cubic Tl<sub>3</sub>Th (Pm-3m, no. 221) | DFT-r2SCAN | lattice constant a: 4.802 Å | density: 12.67 g/cm³ | mean distance to the nearest neighbour: 3.396 Å | shortest distance between two atoms: 3.396 Å; vs expt.: a = 4.748 Å (L12, 298 K, X-ray powder diffraction), density = 13.11 g/cm³ (L12, 298 K, X-ray powder diffraction)
BiSbSeTe<sub>2</sub>, freestanding sheet | rVV10 (remark: doubtful) | electron affinity: 4.93 eV
(001)-oriented tetragonal CuSr<sub>2</sub>O<sub>4</sub> surface (I4/mmm, no. 139), 12.1-Å-thick slab | DFT-PBE | work function: 3.64 eV
(010)-oriented orthorhombic MoW<sub>2</sub>Nb surface (Cmm2, no. 35), 9.0-Å-thick slab | DFT-PBE (remark: doubtful: it includes the strain energy of another functional's geometry) | surface energy: 2.86 J/m2
monoclinic Mo<sub>2</sub>S<sub>3</sub>Se (P2<sub>1</sub>/m, no. 11), freestanding sheet, 2-layer-thick film | DFT (LDA) | cleavage energy: 0.28 J/m2
hexagonal Mg<sub>2</sub>Cl<sub>3</sub>Br (P-6m2, no. 187) | PET-OMAD-S (machine-learned potential) (remark: without LO-TO splitting) | top optical phonon: 347 cm-1
Hf<sub>4</sub>TiZrS<sub>12</sub>, freestanding sheet | DFT-PBEsol | ionization energy: 6.20 eV
monoclinic Ru<sub>5</sub>Nb<sub>2</sub>Ti<sub>3</sub> (P2/m, no. 10) | DFT-PBEsol | density of states within about 0.4 eV of the Fermi level: 0.719 states/eV per atom
orthorhombic ZnMg<sub>2</sub>CdSe<sub>2</sub>Te<sub>2</sub> (Cmm2, no. 35) | DFT-PBE | mean distance from Mg to its 4 nearest neighbours: 2.704 Å
rhombohedral HgSr (R-3m, no. 166) | DFT-PBEsol | calculated band gap: 0.00 eV
WVS3Se (P3m1) | PBE+D3(BJ) | lattice constant a: 3.177 Å | lattice constant c: 12.10 Å
(010)-oriented orthorhombic NiPdCoFe<sub>3</sub> surface (Amm2, no. 38), 7.3-Å-thick slab | DFT (LDA) | net moment: 1.81 μB/atom
sodium hexafluoroarsenate(V), (001)-cut slab, ca. 8 Å thick, in the ordered crystal's own setting | DFT-PBEsol | lattice constant a: 5.734 Å | mean distance to the nearest neighbour: 1.823 Å | height between the outermost atoms: 7.842 Å
(100)-oriented orthorhombic NiPtSi<sub>2</sub> surface (Pmn2<sub>1</sub>, no. 31), 3.5-Å-thick slab | DFT-PBEsol | mean distance to the nearest neighbour: 2.352 Å | distance between the film's outermost nuclei: 2.580 Å | shortest distance between two atoms: 2.352 Å
(110)-oriented gallium(III) antimonide surface, 10.8-Å-thick slab | LAK (remark: doubtful: it includes the strain energy of another functional's geometry) | surface energy: 0.55 J/m2
Pd2GeSi (Pmc21) | DFT-PBEsol | density of states within about 0.4 eV of the Fermi level: 0.293 states/eV per atom
monoclinic Ge<sub>2</sub>SiN<sub>4</sub> (Pm, no. 6) | HSE06@PBE | calculated widest gap near the Fermi level: 4.391 eV | calculated gap between filled and empty levels: 4.391 eV
orthorhombic Al<sub>4</sub>P<sub>3</sub>As (Amm2, no. 38), V<sub>P</sub><sup>×</sup> center (site 1 of 2), 32-atom simulation cell | DFT-r2SCAN (remark: doubtful) | net spin moment of the cell: 0.333 μB | largest spin moment on one atom: 0.034 μB
(0001)-oriented hcp elemental thallium surface, 8.3-Å-thick slab | PBEsol+SOC | density of states within about 0.2 eV of the Fermi level: 0.800 states/eV per atom
LuCuNI (P3m1), (11-20) surface, 7.4 Å film | HSEsol | calculated smallest direct gap: 2.676 eV
(110)-oriented tetragonal lithium nitride hydride surface (I4<sub>1</sub>/a, no. 88), 6.8-Å-thick slab | HSE06@PBE | ionization energy: 4.12 eV
Ge7C (P3m1), Bi substituting for Ge (site 2 of 7), 3.57% Bi | DFT-PBE | density of states within about 0.4 eV of the Fermi level: 0.162 states/eV per atom
4H-ZnS (P63mc), (10-10) surface, 10.0 Å film | DFT-PBE | calculated band gap: 1.91 eV; vs expt.: bulk ZnS (4H, P63mc): band gap = 3.85 eV
Ga2NP (P3m1), (11-20) surface, 7.1 Å film | DFT-PBE | surface energy: 0.30 J/m2
tetragonal Co<sub>8</sub>FeSe<sub>4</sub>S<sub>4</sub> (I4/mmm, no. 139) | PET-OMat-S (machine-learned potential) (remark: doubtful: the cell and its end members may not have kept one structure) | energy of mixing from FeCo8S8 and FeCo8Se8 in the Fm-3m structure: 12.99 meV/atom
(001)-oriented tetragonal VNb<sub>2</sub>CN<sub>2</sub> surface (I4/mmm, no. 139), 13.4-Å-thick slab | DFT-r2SCAN | work function: 2.97 eV
(0001)-oriented rhombohedral Zr<sub>3</sub>CN surface (R-3, no. 148), 5.3-Å-thick slab | DFT-PBEsol | surface energy: 2.97 J/m2
(100)-oriented tetragonal VTiO<sub>4</sub> surface (P-42<sub>1</sub>m, no. 113), 4.6-Å-thick slab | WC | work function: 5.08 eV
CuPt-ordered InGaAs2 (R3m), neutral As-on-In antisite, 28-atom cell | DFT-HSE06 | calculated widest gap near the Fermi level: 0.298 eV | calculated gap between filled and empty levels: 0.298 eV | largest spin moment on one atom: 0.000 μB; vs expt.: Ga0.5In0.5As (alloy, F-43m): band gap = 0.72 eV (polycrystal, 300 K, direct, n = 5e16 to 2.5e18 cm-3, photoconductivity)
orthorhombic SnGeSi<sub>4</sub> (Imm2, no. 44) | DFT-PBEsol (remark: without LO-TO splitting) | top optical phonon: 459 cm-1
Al4P2AsSb (R3m), (11-20) surface, 4.0 Å film | PBE+D3(BJ) | ionization energy: 5.71 eV
monoclinic In<sub>2</sub>Ag<sub>2</sub>SeS<sub>3</sub> (C2, no. 5) | DFT-PBE (remark: doubtful: the gap is so narrow that the bands may be inverted) | hole mass (harmonic mean over directions): 0.138 m_e